Computed values

formula	symmetry	system	theory	remark	substitutional energy [eV]
LuPt2Si2	P4/nmm	Sc incorporated on the Lu sublattice, 1 in 8	MACE-MPA-0 (machine-learned potential)	-	0.32
Al4PAs3	Pmn21	Be incorporated on the Al sublattice (site 3 of 4), 1 in 16	PBEsol	-	1.44
WTi2SiC4	Pm	B substituting for C (next to 1 Si, 2 Ti and 1 W), 1 in 16	PET-OMat-S (machine-learned potential)	-	1.09
CrV2S4	P-1	I substituting for S (5-fold site), 1 in 16	PBEsol	-	2.02
chalcopyrite AgInS2	I-42d	Au substituting for In, 1 in 8	r2SCAN+D3(BJ)	doubtful: it includes the strain energy of another functional's geometry	3.26
SrCaGaSi	Amm2	Sc incorporated on the Ca sublattice, 1 in 7	r2SCAN+SOC	doubtful: it includes the strain energy of another functional's geometry	0.24
PdNi4In	F-43m	Al incorporated on the In sublattice, 1 in 4	r2SCAN+SOC	-	-0.58
Sn3Ge3Si4	Cm	P incorporated on the Ge sublattice (next to 1 Ge, 1 Si and 2 Sn), 1 in 9	SevenNet-l3i5 (machine-learned potential)	-	0.13
Ba5Al5Sn	P-6m2	Bi incorporated on the Sn sublattice, 1 in 4	PET-MAD-S 1.6 (machine-learned potential)	-	-0.89
Hf3Te2	I4/mmm	Mg incorporated on the Hf sublattice (13-fold site), 1 in 15	LDA	doubtful: it includes the strain energy of another functional's geometry	0.80
Ti3CAsN	P-3m1	O substituting for N, 1 in 8	r2SCAN	-	-1.18
Ta2Nb5	C2/m	Ti incorporated on the Nb sublattice (next to 9 Nb and 5 Ta), 1 in 20	PBEsol	-	0.08